{"formula": "Br5K3Mg", "sg": "#140", "xc": "r2SCAN+SOC", "valence-band spin-splitting energy [meV]": 0.00, "coefficient α of the SOC-induced valence-band spin splitting [eV Å]": 0.00, "spin splitting of the conduction band [meV]": 0.00, "k-linear conduction-band spin-splitting coefficient [eV Å]": 0.00}
{"formula": "Cl6TeTl2", "sg": "#225", "xc": "r2SCAN+SOC", "valence-band spin-splitting energy [meV]": 0.00, "coefficient α of the SOC-induced valence-band spin splitting [eV Å]": 0.00, "spin splitting of the conduction band [meV]": 0.00, "k-linear conduction-band spin-splitting coefficient [eV Å]": 0.00}
{"formula": "C16H14N2S3", "sg": "#2", "xc": "r2SCAN+SOC", "valence-band spin-splitting energy [meV]": 0.00, "coefficient α of the SOC-induced valence-band spin splitting [eV Å]": 0.00, "spin splitting of the conduction band [meV]": 0.00, "k-linear conduction-band spin-splitting coefficient [eV Å]": 0.00}
{"formula": "Au3Co4O12Y", "sg": "#204", "xc": "r2SCAN+SOC", "valence-band spin-splitting energy [meV]": 0.00, "coefficient α of the SOC-induced valence-band spin splitting [eV Å]": 0.00, "spin splitting of the conduction band [meV]": 0.00, "k-linear conduction-band spin-splitting coefficient [eV Å]": 0.00}
{"formula": "BiLaTe", "sg": "#62", "xc": "r2SCAN+SOC", "valence-band spin-splitting energy [meV]": 0.00, "coefficient α of the SOC-induced valence-band spin splitting [eV Å]": 0.00, "spin splitting of the conduction band [meV]": 0.00, "k-linear conduction-band spin-splitting coefficient [eV Å]": 0.00}
{"formula": "Br6CsNaTh", "sg": "#163", "xc": "r2SCAN+SOC", "valence-band spin-splitting energy [meV]": 0.00, "coefficient α of the SOC-induced valence-band spin splitting [eV Å]": 0.00, "spin splitting of the conduction band [meV]": 0.00, "k-linear conduction-band spin-splitting coefficient [eV Å]": 0.00}
{"formula": "AlNSeBr3", "sg": "P21/c", "xc": "r2SCAN+SOC", "valence-band spin-splitting energy [meV]": 0.00, "coefficient α of the SOC-induced valence-band spin splitting [eV Å]": 0.00, "spin splitting of the conduction band [meV]": 0.00, "k-linear conduction-band spin-splitting coefficient [eV Å]": 0.00}
{"formula": "C17H10Br2O4S", "sg": "P-1", "xc": "r2SCAN+SOC", "valence-band spin-splitting energy [meV]": 0.00, "coefficient α of the SOC-induced valence-band spin splitting [eV Å]": 0.00, "spin splitting of the conduction band [meV]": 0.00, "k-linear conduction-band spin-splitting coefficient [eV Å]": 0.00}